a-InGaZnO4 (cooling rate 3 K/ps), O atom (neighbours Ga at 1.80 Å (which has 4 O), Zn at 1.93 Å (4 O), In at 2.21 Å (6 O)), quenched sample #2, defects: none, rearranged to lower energy, broadening: 1 eV, energy calibration: measured ZnO peak by r2SCAN with half a core hole (remark: such values missed their lab check; a learned potential made the glass) → O K-edge onset energy (σ = 0.25 Mb) 532.01 eV, O K-edge absorption centroid position in the 528–548 eV window 538.98 eV, photon energy of the 1st of 3 absorption maxima at the oxygen K edge 534.2 eV, photon energy of O K-edge absorption peak 2 of 3 537.3 eV, position of the 3rd of 3 oxygen K-edge X-ray absorption peaks 546.3 eV